Computed values

EAM (force field) gives Ag₂CuAl (P4/mmm) (under 16 GPa) a lowest optical phonon at the zone centre (negative if imaginary) of 128.6 cm⁻¹.

MACE-MPA-0 (machine-learned potential) predicts that CoPdSi₂ (Pmn2₁) has a lowest optical phonon at the zone centre (negative if imaginary) of 99.94 cm⁻¹.

PET-MAD-S 1.6 (machine-learned potential) predicts that ZrTiGeSi3 (C2) has a lowest optical phonon at the zone centre (negative if imaginary) of 108.1 cm⁻¹.

GGA-PBE predicts that PtPdSi (F4̄3m) has a lowest optical phonon at the zone centre (negative if imaginary) of 170.9 cm⁻¹.